First-principles data

GaSc3 (space group I4/mmm, tetragonal) | SevenNet-0 (machine-learned potential) (remark: doubtful: it relaxed to a cell whose proportions differ from the given one's by over 8%) | lowest zone-center optical phonon frequency (negative if imaginary) 71.06 1/cm
NiMo2W2 (space group P1, triclinic) | PET-OMat-S (machine-learned potential) | lowest zone-center optical phonon frequency (negative if imaginary) 109.3 1/cm
Cu3PSSe3 (space group Cm, monoclinic) | r²SCAN | lowest zone-center optical phonon frequency (negative if imaginary) 62.90 1/cm
Al6Co5Ag (space group Cmmm, orthorhombic) | GGA-PBEsol | lowest zone-center optical phonon frequency (negative if imaginary) 118.2 1/cm
In2S2Se (space group R-3m, rhombohedral) | r2SCAN+D3(BJ) | lowest zone-center optical phonon frequency (negative if imaginary) -51.35 1/cm
Bi2La8Te4SeS (space group C2/m, monoclinic) | PET-OMat-S (machine-learned potential) | lowest zone-center optical phonon frequency (negative if imaginary) 44.10 1/cm
InBiS2 (space group C2/m) | SevenNet-0 (machine-learned potential) | lowest zone-center optical phonon frequency (negative if imaginary) 19.13 1/cm
Al5NiCo (space group R3m, rhombohedral) | PET-OMat-S (machine-learned potential) | lowest zone-center optical phonon frequency (negative if imaginary) 57.89 1/cm
Sc5Ga2C3 (space group R-3m) | MACE-MPA-0 (machine-learned potential) | lowest zone-center optical phonon frequency (negative if imaginary) 60.41 1/cm
PbHgCu2Se2Te2 (space group C2, monoclinic) | MACE-MPA-0 (machine-learned potential) | lowest zone-center optical phonon frequency (negative if imaginary) 32.72 1/cm
C3H9ClPb (space group P21/m, monoclinic) | rVV10 | lowest zone-center optical phonon frequency (negative if imaginary) 13.22 1/cm
Bi3Cd4Cs (space group P4/mmm, tetragonal) | PET-OMat-S (machine-learned potential) | lowest zone-center optical phonon frequency (negative if imaginary) -30.29 1/cm